Calculated properties

crystal	symmetry	system	functional	remark	result
cubic SnTe	-	neutral lithium interstitial, 32-atom simulation cell	PBEsol	-	maximum change in position of a host atom 0.237 Å
SnSSe	P3m1	-	LDA	-	directional harmonic mean hole mass ⟨1/mh*⟩⁻¹ 0.653 mₑ
rhombohedral ordered Na0.5Li0.5TaO3	R3, #146	-	PBEsol	doubtful	directional harmonic mean hole mass ⟨1/mh*⟩⁻¹ 2.166 mₑ
(010) monoclinic ordered Hf0.5Ti0.5S2 surface	Pc, #7	6.2 Å slab	PBE	-	specific surface energy 0.19 J/m^2
tetragonal W2B	I4/mcm, #140	molybdenum on the tungsten site, 1/16 substitution	SevenNet-0 (machine-learned potential)	-	energy of substitution -0.15 eV
tetragonal CoNiAlIn	I4/mmm, #139	-	r2SCAN	-	electronic DOS in a window of about ±0.4 eV centered on the Fermi energy 0.406 states/eV per atom; spin polarization around the Fermi energy -4.08 %; maximum atom-resolved spin moment 0.973 Bohr magnetons
rhombohedral Na2BiSbO6	R3, #146	-	HSE06+D3(BJ)	-	theoretical E_gap 3.13 eV
monoclinic Al7P6As	Cm, #8	-	PBEsol	-	unit cell dimension a 16.94 Å; lattice constant b 3.891 Å; c-axis lattice parameter 9.522 Å